Simulation summary

r2SCAN+U gives triclinic K2Ag4Cr3O12 (P1, #1) a ρ of 4.29 g cm⁻³ and a formation energy ΔE_cp relative to the most competing phases of 26 meV/atom.

r2SCAN+rVV10 predicts that CsHgSbTe3 (P21/m) has an incompressibility of 17 GPa.